Simulation summary

YMn2GeN (space group Cmcm) by r2SCAN => mean atoms-in-molecules (AIM) charge on Y 1.86 e, mean atoms-in-molecules (AIM) charge on Mn 0.57 e, mean atoms-in-molecules (AIM) charge on Ge -1.24 e, mean atoms-in-molecules (AIM) charge on N -1.76 e
tetragonal Ag<sub>3</sub>Ga<sub>3</sub>SiSe<sub>8</sub> (space group P-4, No. 81) by r2SCAN+rVV10 => mean atoms-in-molecules (AIM) charge on Ag 0.34 e, mean atoms-in-molecules (AIM) charge on Ga 1.09 e, mean atoms-in-molecules (AIM) charge on Si 2.19 e, mean atoms-in-molecules (AIM) charge on Se -0.81 e
orthorhombic BiNb<sub>4</sub>Se<sub>8</sub> (space group Imm2, No. 44) by r2SCAN => mean atoms-in-molecules (AIM) charge on Bi 1.01 e, mean atoms-in-molecules (AIM) charge on Nb 1.40 e, mean atoms-in-molecules (AIM) charge on Se -0.83 e
triclinic C<sub>12</sub>H<sub>2</sub>AgBr<sub>2</sub>N<sub>4</sub> (space group P-1, No. 2) by r2SCAN+rVV10 => mean atoms-in-molecules (AIM) charge on Ag 0.80 e, mean atoms-in-molecules (AIM) charge on C 0.35 e, mean atoms-in-molecules (AIM) charge on N -1.29 e, mean atoms-in-molecules (AIM) charge on H 0.09 e, mean atoms-in-molecules (AIM) charge on Br -0.02 e
SrRh2Cu4 (space group I4/mmm) by r2SCAN => mean atoms-in-molecules (AIM) charge on Sr 1.32 e, mean atoms-in-molecules (AIM) charge on Rh -0.47 e, mean atoms-in-molecules (AIM) charge on Cu -0.09 e
monoclinic KCm<sub>2</sub>NbO<sub>6</sub> (space group C2/m, No. 12) by r2SCAN => mean atoms-in-molecules (AIM) charge on K 0.83 e, average QTAIM charge on Cm 2.14 e, mean atoms-in-molecules (AIM) charge on Nb 2.71 e, mean atoms-in-molecules (AIM) charge on O -1.30 e
C6H4I2N2O2 (space group P21/c) by r2SCAN+rVV10 => mean atoms-in-molecules (AIM) charge on C 0.06 e, mean atoms-in-molecules (AIM) charge on H 0.26 e, mean atoms-in-molecules (AIM) charge on O -0.48 e, mean atoms-in-molecules (AIM) charge on N -0.42 e, mean atoms-in-molecules (AIM) charge on I 0.19 e
Li4Co5SnO12 (space group C2/m) by r2SCAN+U => mean atoms-in-molecules (AIM) charge on Li 0.91 e, mean atoms-in-molecules (AIM) charge on Co 1.50 e, mean atoms-in-molecules (AIM) charge on Sn 2.55 e, mean atoms-in-molecules (AIM) charge on O -1.14 e
Sc4Ti2N3S3 (space group C2/c) by r2SCAN => mean atoms-in-molecules (AIM) charge on Sc 1.71 e, mean atoms-in-molecules (AIM) charge on Ti 1.62 e, mean atoms-in-molecules (AIM) charge on N -1.96 e, mean atoms-in-molecules (AIM) charge on S -1.39 e
monoclinic Ti<sub>6</sub>C<sub>5</sub>O (space group C2/m, No. 12) by r2SCAN => mean atoms-in-molecules (AIM) charge on Ti 1.80 e, mean atoms-in-molecules (AIM) charge on C -1.88 e, mean atoms-in-molecules (AIM) charge on O -1.42 e
tetragonal MgRh<sub>4</sub>Zn<sub>2</sub>Sn (space group P4/mmm, No. 123) by r2SCAN => mean atoms-in-molecules (AIM) charge on Mg 1.60 e, mean atoms-in-molecules (AIM) charge on Rh -0.81 e, mean atoms-in-molecules (AIM) charge on Zn 0.41 e, mean atoms-in-molecules (AIM) charge on Sn 0.81 e
trigonal CaZrTeO<sub>6</sub> (space group P-31c, No. 163) by r2SCAN => mean atoms-in-molecules (AIM) charge on Ca 1.68 e, mean atoms-in-molecules (AIM) charge on Zr 2.68 e, mean atoms-in-molecules (AIM) charge on Te 3.44 e, mean atoms-in-molecules (AIM) charge on O -1.30 e
monoclinic Ba<sub>2</sub>Ag<sub>2</sub>In<sub>3</sub> (space group C2/m, No. 12) by r2SCAN => mean atoms-in-molecules (AIM) charge on Ba 1.16 e, mean atoms-in-molecules (AIM) charge on Ag -0.66 e, mean atoms-in-molecules (AIM) charge on In -0.33 e
TiPt2Al2 (space group Pmmn) by r2SCAN => mean atoms-in-molecules (AIM) charge on Ti 1.58 e, mean atoms-in-molecules (AIM) charge on Pt -2.71 e, mean atoms-in-molecules (AIM) charge on Al 1.92 e
Rb2KVI6 (space group R-3) by r2SCAN+U+rVV10 => mean atoms-in-molecules (AIM) charge on Rb 0.85 e, mean atoms-in-molecules (AIM) charge on K 0.81 e, mean atoms-in-molecules (AIM) charge on V 1.48 e, mean atoms-in-molecules (AIM) charge on I -0.67 e
rhombohedral CaYMg<sub>17</sub> (space group R3m, No. 160) by r2SCAN => mean atoms-in-molecules (AIM) charge on Ca 1.33 e, mean atoms-in-molecules (AIM) charge on Y 1.33 e, mean atoms-in-molecules (AIM) charge on Mg 0.60 e